## Pd2PtSn4 [C2/m]
r2SCAN results
average of the 8 shortest interatomic distances from the Pt site: 2.780 angstrom